crystal	space group	case	method	remark	result
NaV3O7	Pmn21	-	Meep, on r2SCAN+U with the gap of HSE06	-	ER of the wire-grid polarizer (WGP) at 193 nm 22.7 dB; wire-grid polarizer transmittance at 193 nm 27 %
MgCuZn	Imma, no. 74	-	Meep, on r2SCAN	-	ER of the wire-grid polarizer (WGP) at 193 nm 4.4 dB; wire-grid polarizer transmittance at 193 nm 23 %
hafnium oxysulfide	P2₁3, no. 198	gap: HSE06, wavelength: 193, period: 100, width: 30, height: 150	an index that was given by hand	with an index that was given by hand	ER of the wire-grid polarizer (WGP) at 193 nm 37.3 dB; wire-grid polarizer transmittance at 193 nm 23 %; n (film, λ = 193 nm) 2.53; 193 nm k value of the film 1.19
NaSrZrSbO₆	F4̄3m, no. 216	gap: G0W0, wavelength: 193, period: 100, width: 30, height: 150	Meep, on r2SCAN with the gap of G0W0 from r2SCAN	-	ER of the wire-grid polarizer (WGP) at 193 nm 0.3 dB; wire-grid polarizer transmittance at 193 nm 96 %
NaI₃O₈	P4̄, no. 81	gap: HSE06, wavelength: 193, period: 100, width: 30, height: 220	Meep, on r2SCAN with the gap of HSE06	-	ER of the wire-grid polarizer (WGP) at 193 nm 55.4 dB; wire-grid polarizer transmittance at 193 nm 15 %
Ba₂S₃	I4₁md, no. 109	-	Meep, on r2SCAN+U+rVV10 with the gap of HSE06	-	ER of the wire-grid polarizer (WGP) at 193 nm 37.0 dB; wire-grid polarizer transmittance at 193 nm 20 %
KCuHfS₃	Cmcm, no. 63	-	Meep, on r2SCAN with the gap of HSE06	-	ER of the wire-grid polarizer (WGP) at 193 nm 37.2 dB; wire-grid polarizer transmittance at 193 nm 23 %
Ni₂V₄O₉	Cc, no. 9	-	Meep, on r2SCAN+U with the gap of HSE06	-	ER of the wire-grid polarizer (WGP) at 193 nm 37.1 dB; wire-grid polarizer transmittance at 193 nm 28 %
YInO3	P63cm	-	Meep, on r2SCAN with the gap of HSE06	-	ER of the wire-grid polarizer (WGP) at 193 nm 10.3 dB; wire-grid polarizer transmittance at 193 nm 55 %
gadolinium hafnate	Fd3̄m, no. 227	-	Meep, on r2SCAN with the gap of HSE06	-	ER of the wire-grid polarizer (WGP) at 193 nm 7.7 dB; wire-grid polarizer transmittance at 193 nm 53 %
InZr3N2	P63/mmc	gap: HSE06, wavelength: 193, period: 100, width: 30, height: 150	Meep, on PBEsol	-	ER of the wire-grid polarizer (WGP) at 193 nm 24.5 dB; wire-grid polarizer transmittance at 193 nm 29 %
Ni₂GaAl₂	P3̄m1, no. 164	-	Meep, on r2SCAN	-	ER of the wire-grid polarizer (WGP) at 193 nm 18.0 dB; wire-grid polarizer transmittance at 193 nm 31 %
Ho₃NTe₃	Pnma, no. 62	-	Meep, on r2SCAN with the gap of HSE06	-	ER of the wire-grid polarizer (WGP) at 193 nm 24.5 dB; wire-grid polarizer transmittance at 193 nm 30 %
Cu3BSe4	I-42m	-	Meep, on r2SCAN	-	ER of the wire-grid polarizer (WGP) at 193 nm 33.1 dB; wire-grid polarizer transmittance at 193 nm 27 %
ordered Ga₀.₇₅Al₀.₂₅Sb	P4̄3m, no. 215	-	Meep, on r2SCAN+rVV10 with the gap of HSE06	-	ER of the wire-grid polarizer (WGP) at 193 nm 14.0 dB; wire-grid polarizer transmittance at 193 nm 33 %
Co₄Ir₅	Immm, no. 71	-	Meep, on r2SCAN	-	ER of the wire-grid polarizer (WGP) at 193 nm 11.4 dB; wire-grid polarizer transmittance at 193 nm 26 %
rhombohedral bismuth telluride	R3̄m, no. 166	-	Meep, on r2SCAN+rVV10 with the gap of HSE06	-	ER of the wire-grid polarizer (WGP) at 193 nm 7.0 dB; wire-grid polarizer transmittance at 193 nm 22 %
9R lithium	R3̄m, no. 166	-	Meep, on r2SCAN	-	ER of the wire-grid polarizer (WGP) at 193 nm -15.0 dB; wire-grid polarizer transmittance at 193 nm 2 %
CsAuP	Cmce, no. 64	gap: own, wavelength: 193, period: 100, width: 30, height: 150	Meep, on r2SCAN+rVV10	-	ER of the wire-grid polarizer (WGP) at 193 nm 13.7 dB; wire-grid polarizer transmittance at 193 nm 25 %
Ta₈Fe	I4/mmm, no. 139	gap: HSE06, wavelength: 193, period: 100, width: 30, height: 150	Meep, on r2SCAN	-	ER of the wire-grid polarizer (WGP) at 193 nm 21.8 dB; wire-grid polarizer transmittance at 193 nm 41 %
vanadium monoxide	Pmmn, no. 59	-	Meep, on r2SCAN+U with the gap of HSE06	-	ER of the wire-grid polarizer (WGP) at 193 nm 5.0 dB; wire-grid polarizer transmittance at 193 nm 27 %
Nb4SiC3	P63/mmc	-	Meep, on r2SCAN+rVV10	-	ER of the wire-grid polarizer (WGP) at 193 nm 26.0 dB; wire-grid polarizer transmittance at 193 nm 31 %
Pr₆OsO₁₂	R3̄, no. 148	-	Meep, on r2SCAN with the gap of HSE06	-	ER of the wire-grid polarizer (WGP) at 193 nm 7.9 dB; wire-grid polarizer transmittance at 193 nm 58 %
Ba₂CaC₆O₆N₆	R3̄, no. 148	-	Meep, on r2SCAN with the gap of HSE06	-	ER of the wire-grid polarizer (WGP) at 193 nm 35.4 dB; wire-grid polarizer transmittance at 193 nm 20 %